Calculated properties

In₈N₂SbPAs₄ [P1, #1]
functional: DFT (PBE)
remark: doubtful: it includes the strain energy of another functional's geometry
energy of mixing from In4NPAs2 and In4NSbAs2 in the Cm structure: 4.961 meV/atom